Computed values

r²SCAN+rVV10 predicts that ZnRh2SnO6 (space group Cm) has a formation energy of -1.37 eV per atom.
HSEsol gives Ag3VO4 (space group P212121) a formation energy of -1.10 eV per atom.
DFT (r2SCAN) gives ZnCr4N3 (space group Cmcm) a volume of 10.3 Å³ per atom.
DFT (r2SCAN) predicts that Cu11O8(AsO4)2 (space group P-1) has a largest atomic moment of 0.68 μB, a magnetisation of 0.04 T and a lead of parallel spins over the best other order of -40 meV per magnetic atom.
DFT (r2SCAN) gives Ta3Si (space group Cmcm) a density of 13.95 g/cm³, a cohesive energy of 7.44 eV/atom and a states at Fermi level of 0.509 per eV per atom. When Ta3Si (PTi3 type, P42/n) is measured, the density is 14.11 g/cm³.
DFT (r2SCAN) predicts that La2V2Ge3 (space group Cmmm) has a magnetic moment of 0.00 μB per atom.
DFT (r2SCAN) predicts that La8Ir5Cu (space group I-4) has a magnetic moment of 0.00 μB per atom.
DFT (r2SCAN) gives the (110) surface of Ca5Fe6O14 (space group Cmc21) an ionization energy of 4.95 eV.